InBi (P4/nmm), r2SCAN structure / hybrid DFT (HSE06) (remark: without dispersion, so weakly bound layers or chains may lie too far apart) / product ρλ of resistivity and mean free path (constant mean free path, along a) 31.7 ×10⁻¹⁶ Ω m² / product ρλ of resistivity and mean free path (constant mean free path, along c) 44.5 ×10⁻¹⁶ Ω m² / product ρλ of resistivity and mean free path (constant mean free path, from the conductivity's mean over directions) 35.1 ×10⁻¹⁶ Ω m²
C14 Ru2Sc / r²SCAN + SOC (remark: not checked against measurements) / product ρλ of resistivity and mean free path (constant mean free path, along a) 14.3 ×10⁻¹⁶ Ω m² / product ρλ of resistivity and mean free path (constant mean free path, along c) 6.83 ×10⁻¹⁶ Ω m² / product ρλ of resistivity and mean free path (constant mean free path, averaged over directions) 10.5 ×10⁻¹⁶ Ω m²
tantalum nickel silicide (Ta3Ni2Si) (#227), DFT-r2SCAN optimised crystal structure / r²SCAN + SOC / product ρλ of resistivity and mean free path (constant mean free path) 39.1 ×10⁻¹⁶ Ω m²
Pt3Ga intermetallic (#140), DFT-r2SCAN optimised crystal structure / hybrid DFT (HSE06) (remark: the lattice has imaginary phonons at 295 K in one or more functionals) / product ρλ of resistivity and mean free path (constant mean free path, along a) 12.3 ×10⁻¹⁶ Ω m² / product ρλ of resistivity and mean free path (constant mean free path, along c) 15.5 ×10⁻¹⁶ Ω m² / product ρλ of resistivity and mean free path (constant mean free path, from the conductivity's mean over directions) 13.2 ×10⁻¹⁶ Ω m²
Ca2Pd3Ge (R-3m), r2SCAN structure / hybrid DFT (HSE06) / product ρλ of resistivity and mean free path (constant mean free path, along a) 34.6 ×10⁻¹⁶ Ω m² / product ρλ of resistivity and mean free path (constant mean free path, along c) 17.9 ×10⁻¹⁶ Ω m² / product ρλ of resistivity and mean free path (constant mean free path, from the conductivity's mean over directions) 26.4 ×10⁻¹⁶ Ω m²
cesium ruthenium arsenide (CsRu2As2) (#139), DFT-r2SCAN optimised crystal structure / hybrid DFT (HSE06) / product ρλ of resistivity and mean free path (constant mean free path, along a) 17.1 ×10⁻¹⁶ Ω m² / product ρλ of resistivity and mean free path (constant mean free path, along c) 70.8 ×10⁻¹⁶ Ω m² / product ρλ of resistivity and mean free path (constant mean free path, from the conductivity's mean over directions) 22.9 ×10⁻¹⁶ Ω m²
Cu5Sn2S7 (C2), r2SCAN structure, axes b < c < a / DFT (PBEsol) / product ρλ of resistivity and mean free path (constant mean free path, from the conductivity's mean over directions) 35.9 ×10⁻¹⁶ Ω m²
antiperovskite InY3C, DFT-r2SCAN optimised crystal structure / DFT (r2SCAN) (remark: its Fermi surface is small, so slight doping could change this greatly) / product ρλ of resistivity and mean free path (constant mean free path) 270 ×10⁻¹⁶ Ω m²
orthorhombic Sn2Ni3, r2SCAN-relaxed structure, b < a < c / r²SCAN + SOC / product ρλ of resistivity and mean free path (constant mean free path, along a) 10.4 ×10⁻¹⁶ Ω m² / product ρλ of resistivity and mean free path (constant mean free path, along b) 17.0 ×10⁻¹⁶ Ω m² / product ρλ of resistivity and mean free path (constant mean free path, along c) 20.7 ×10⁻¹⁶ Ω m² / product ρλ of resistivity and mean free path (constant mean free path, from the conductivity's mean over directions) 14.8 ×10⁻¹⁶ Ω m²
iridium silicide (Ir4Si5) (#11), r2SCAN-relaxed structure, b < a < c / hybrid DFT (HSE06) / product ρλ of resistivity and mean free path (constant mean free path, from the conductivity's mean over directions) 29.6 ×10⁻¹⁶ Ω m²
yttrium palladium silicide (YPd2Si) (#62), r2SCAN-optimized geometry, lattice parameters a > b > c / DFT (PBEsol) / product ρλ of resistivity and mean free path (constant mean free path, along a) 30.8 ×10⁻¹⁶ Ω m² / product ρλ of resistivity and mean free path (constant mean free path, along b) 19.9 ×10⁻¹⁶ Ω m² / product ρλ of resistivity and mean free path (constant mean free path, along c) 47.5 ×10⁻¹⁶ Ω m² / product ρλ of resistivity and mean free path (constant mean free path, from the conductivity's mean over directions) 28.9 ×10⁻¹⁶ Ω m²
LiIr intermetallic (#187), DFT-r2SCAN optimised crystal structure / hybrid DFT (HSE06) / product ρλ of resistivity and mean free path (constant mean free path, along a) 5.43 ×10⁻¹⁶ Ω m² / product ρλ of resistivity and mean free path (constant mean free path, along c) 1220 ×10⁻¹⁶ Ω m² / product ρλ of resistivity and mean free path (constant mean free path, from the conductivity's mean over directions) 8.12 ×10⁻¹⁶ Ω m²